Computed values

Al(CH3)3F + TaF4 → Al(CH3)2F + Ta(CH3)F4 reaction with all species adsorbed on Al-terminated Al3Ta(110) by rev-vdW-DF2 (remark: the saddle is only one stage's, and another may be higher; DFT didn't follow the whole path) => Al–C distance in the transition state, breaking bond 3.60 Å, TS C···Ta distance (bond formation) 2.22 Å, magnitude of the imaginary vibrational wavenumber at the saddle point, slab kept rigid 59 cm^-1, Q_ads^TS (Bader, net) -2.28 e, zero-point vibrational energy correction to the forward reaction barrier 0.06 eV
amorphous In-Ga-Zn oxide (In:Ga:Zn = 1:2:1), O atom (bonded to 2 In and 2 Zn; 3.88 Å from the defect) at interstitial H (charge -1; as a hydroxyl; nearest metals Ga at 2.3 Å, In at 2.5 Å, Ga at 2.6 Å, In at 2.8 Å and Ga at 2.9 Å) by r²SCAN (remark: not checked against measurements; a learned potential made the glass; it may ionize in a larger cell; metals trap two of the electrons, and in HSE06 such forms are almost never as stable as charge +1; includes a lasting rearrangement of the glass; without the cell's charged background, about 0.2 eV higher per unit of positive charge; with the core hole its sign may differ) => O 1s XPS binding energy shift (initial-state approximation) referenced to the mean of all O sites in the defect-free film -0.01 eV, initial-state O 1s core-level binding energy shift relative to the same atom in the defect-free structure -0.33 eV
dissociation of adsorbed O2 into 2 O adatoms on Ru(0001) at an acetylacetonate coverage of 2.5 nm⁻², 1.59 nm² cell, acac: acetylacetonate by harmonic transition-state theory on optB88-vdW//rev-vdW-DF2 (remark: the same calculation in rev-vdW-DF2 missed its lab check on clean surfaces' barriers; the barrier may be far too high, as the top wasn't joined to the reactant; no saddle, as the path falls straight to the products) => log₁₀(k_−1/s⁻¹), reverse step, per site with θ = 1 for each reacting adsorbate, T = 300 °C -19.7
C–Mo pair (neutral atoms, isolated), lowest electronic state found, head-on collision, by centre-of-mass energy by scalar-relativistic PBE0 (remark: not checked against measurements) => distance of closest approach at 1000 eV 0.4002 Å, distance of closest approach at 3000 eV 0.2562 Å
first transition state in the aqueous cleavage of the Si-Si bond of SiH2(OH)-SiH3 (a cluster model of silicon) by HF, 3 further explicit waters, etchant at 1 mol/L, associative path; at this point: Si-F forms and 2 H transfers by ωB97M-V/SMD//B3LYP-D4 => Si-Si Wiberg bond order (bond to the leaving group) 0.95, q_IAO(central Si) 0.89 e, IAO partial charge of the leaving silicon atom 0.30 e, Wiberg bond index of the forming Si–F bond 0.29
an interstitial O2 molecule in amorphous In-Zn oxide (In:Zn = 1:1), at a site beside a void where it rests at charge 0 as a triplet O2 molecule, with O bonded to In at 2.60 Å, and O bonded to Zn at 2.29 Å, Zn at 2.40 Å by HISS (remark: a learned potential made the glass; not checked against measurements, and a related check on crystals missed; one site in one model; includes a lasting rearrangement of the glass) => charge-state transition level (0/1−) under the CBM 1.52 eV, charge-state transition level (1−/2−) under the CBM 0.52 eV
tetragonal rutile stannic oxide, Sn vacancy, charge -3, spin 1/2, about C1 symmetry, nucleus: Sn with 6 O at 2.04 to 2.08 Å, 3.97 Å from the atom with the most spin by DD-PBE0 on HSE06 geometries => spin density integrated over the atom's Voronoi cell 0.000 electrons
Pt8In2As [P4/mmm], r2SCAN structure by LAK + Boltzmann transport with a constant mean free path (remark: the same calculation in r2SCAN missed its lab check) => 1/(e·abs(mean RH)) at 295 K 0.802 ×10²² cm⁻³, μH(295 K) per nm of mean free path 3.65 cm² V⁻¹ s⁻¹